First-principles data

| formula | system | method | remark | log10 of the rate constant of crossing the barrier in s⁻¹ (from the adsorbed state, 100 °C) | log10 of the rate constant of crossing the barrier in s⁻¹ (from the adsorbed state, 200 °C) | log10 of the rate constant of crossing the barrier in s⁻¹ (from the adsorbed state, 300 °C) | log10 of the rate constant of crossing the barrier in s⁻¹ (from the adsorbed state, 400 °C) |
|---|---|---|---|---|---|---|---|
| hydroxylated HfO₂(1̄11) (monoclinic) with 2.3 terminal OH, 2.3 bridging OH and 2.3 H₂O per square nanometre | reaction O-H* + AlMe2(OiPr) → O-AlMe(OiPr)* + CH4 (first ligand exchange), periodic surface cell, 1.31 nm² | transition-state theory on rev-vdW-DF2//r2SCAN+rVV10 | r2SCAN+rVV10 missed its lab check on barriers; other bonds change too | 5.5 | 7.0 | 8.0 | 8.6 |